{"compound": "pristine TiN(100)", "system": "tetrakis(dimethylamido)zirconium adsorbed on a full inhibitor layer of acetylacetone (enol) (bound by Hacac → C5H7O2* + ½ H2; 3.4 per nm²), less one molecule per cell,, 1.78 nm² supercell, gas pressure 10 Pa", "method": "transition-state theory on r2SCAN+rVV10", "remark": "not checked against measurements; with estimated vibrations", "log10 of the equilibrium fractional coverage by the intact molecule at 250 °C, ignoring reactions": -8.4}
{"compound": "amorphous Si3N4 surface with 4.3 NH2 nm⁻² and 4.3 NH nm⁻²", "system": "Mo(CO)6 adsorbed on a full inhibitor layer of butanoic acid (bound by nPrCOOH + NH2* → C4H7O2* + NH3; 4.3 per nm²), less one molecule per cell,, 1.16 nm² supercell, gas pressure 10 Pa", "method": "transition-state theory on ωB97M-V//r2SCAN+rVV10", "remark": "not checked against measurements; one patch of a glass that a learned potential made; the slab has a lower form; with estimated vibrations", "log10 of the equilibrium fractional coverage by the intact molecule at 250 °C, ignoring reactions": -6.7}
{"compound": "clean Mo(110)", "system": "MoO2Cl2 adsorbed on a full inhibitor layer of trimethylamine (bound by NMe3 → C3H8N* + ½ H2; 3.3 per nm²), 1.54 nm² supercell, gas pressure 10 Pa", "method": "transition-state theory on rev-vdW-DF2//r2SCAN+rVV10", "remark": "not checked against measurements; with estimated vibrations", "log10 of the equilibrium fractional coverage by the intact molecule at 400 °C, ignoring reactions": 0.0}
{"compound": "non-crystalline HfO2 with 6.7 surface OH groups per square nanometer", "system": "methoxo(methyl)bis(methylcyclopentadienyl)hafnium adsorbed on a full inhibitor layer of aniline (bound by aniline + OH* → C6H6N* + H2O; 4.2 per nm²), 1.19 nm² supercell, gas pressure 10 Pa", "method": "transition-state theory on ωB97M-V//r2SCAN+rVV10", "remark": "not checked against measurements; one patch of a glass that a learned potential made; with estimated vibrations", "log10 of the equilibrium fractional coverage by the intact molecule at 250 °C, ignoring reactions": -6.7}
{"compound": "methylated amorphous SiO2 (a model of SiOCH), with 2.8 Si-CH3 and 1.4 OH per nm²", "system": "bis(ethylcyclopentadienyl)ruthenium adsorbed on a full inhibitor layer of (diethylamino)trimethylsilane (bound by SiMe3(NEt2) + H* → SiC3H9* + C4H11N; 0.7 per nm²), 1.45 nm² cell, gas at 10 Pa", "method": "transition-state theory on HSE06-D3(BJ)//r2SCAN+rVV10", "remark": "not checked against measurements; one patch of a glass that a learned potential made; the slab may have a lower form; with estimated vibrations", "log10 of the equilibrium fractional coverage by the intact molecule at 250 °C, ignoring reactions": -6.5}
{"compound": "clean Ru(0001)", "system": "bis(acetylacetonato)dicarbonylruthenium adsorbed, 1.57 nm² supercell, gas pressure 10 Pa", "method": "transition-state theory on optB88-vdW//r2SCAN+rVV10", "remark": "not checked against measurements; the adsorbed molecule has a nearly broken bond", "log10 of the equilibrium fractional coverage by the intact molecule at 250 °C, ignoring reactions": 0.0}
{"compound": "non-crystalline Ta2O5 with 4.7 surface OH groups per square nanometer", "system": "H2 adsorbed on a full inhibitor layer of butanethiol (bound by BuSH + OH* → C4H9S* + H2O; 3.1 per nm²), 1.27 nm² supercell, gas pressure 10 Pa", "method": "transition-state theory on ωB97M-V//r2SCAN+rVV10", "remark": "r2SCAN+rVV10 missed its lab check on layers' densities and losses; one patch of a glass that a learned potential made; the slab has a lower form", "log10 of the equilibrium fractional coverage by the intact molecule at 250 °C, ignoring reactions": -8.3}
{"compound": "amorphous Al2O3 with 7.2 OH per nm²", "system": "MoCl5 adsorbed on a full inhibitor layer of benzenethiol (bound by PhSH + OH* → C6H5S* + H2O; 2.7 per nm²), less one molecule per cell,, 1.11 nm² cell, gas at 10 Pa", "method": "transition-state theory on r2SCAN+rVV10", "remark": "not checked against measurements; one patch of a glass that a learned potential made; the slab has a lower form; with estimated vibrations", "log10 of the equilibrium fractional coverage by the intact molecule at 400 °C, ignoring reactions": -3.4}
{"compound": "clean W(110)", "system": "tetrakis(ethylmethylamido)hafnium adsorbed on a full inhibitor layer of (dimethylamino)trimethylsilane (bound by SiMe3(NMe2) → SiC5H14N* + ½ H2; 2.0 per nm²), less one molecule per cell,, 1.48 nm² supercell, gas pressure 10 Pa", "method": "transition-state theory on optB88-vdW//r2SCAN+rVV10", "remark": "not checked against measurements; with estimated vibrations", "log10 of the equilibrium fractional coverage by the intact molecule at 250 °C, ignoring reactions": -1.0}
{"compound": "bare Cu(111)", "system": "methoxo(methyl)bis(methylcyclopentadienyl)hafnium adsorbed on a full inhibitor layer of acetic acid (bound by AcOH → C2H3O2* + ½ H2; 6.7 per nm²), less one molecule per cell,, 1.48 nm² cell, gas at 10 Pa", "method": "transition-state theory on r2SCAN+rVV10", "remark": "not checked against measurements; the inhibitors move aside, over an unknown barrier; with estimated vibrations", "log10 of the equilibrium fractional coverage by the intact molecule at 250 °C, ignoring reactions": -8.3}
{"compound": "GaN(0001) with 75% of the surface Ga atoms bearing OH and 25% bearing H2O", "system": "aniline adsorbed, 1.05 nm² supercell, gas pressure 10 Pa", "method": "transition-state theory on optB88-vdW//r2SCAN+rVV10", "remark": "not checked against measurements; the polar slab has an unscreened field; the slab has a lower form", "log10 of the equilibrium fractional coverage by the intact molecule at 250 °C, ignoring reactions": -6.1}
{"compound": "a-WO3 with 4.1 OH/nm² (W native oxide model)", "system": "HfCl4 adsorbed on a full inhibitor layer of bis(dimethylamino)dimethylsilane (bound by SiMe2(NMe2)2 + 2 H* → SiC4H13N* + C2H7N; 2.0 per nm²), 1.46 nm² supercell, gas pressure 10 Pa", "method": "transition-state theory on optB88-vdW//r2SCAN+rVV10", "remark": "not checked against measurements; one patch of a glass that a learned potential made; other bonds change too; with estimated vibrations", "log10 of the equilibrium fractional coverage by the intact molecule at 250 °C, ignoring reactions": -0.8}
{"compound": "bare C54 TiSi2(001) surface", "system": "MoO2Cl2 adsorbed on a full inhibitor layer of acetylacetone (enol) (bound by Hacac → C5H7O2* + H*; 2.6 per nm²), less one molecule per cell,, 1.57 nm² supercell, gas pressure 10 Pa", "method": "transition-state theory on optB88-vdW//r2SCAN+rVV10", "remark": "not checked against measurements; the slab has a lower form; with estimated vibrations", "log10 of the equilibrium fractional coverage by the intact molecule at 400 °C, ignoring reactions": 0.0}